compound & symmetry & method & formation energy [eV per atom] \\
\hline
Al3GaO6 & #8 & MACE-MPA-0 (machine-learned potential) & -2.9 \\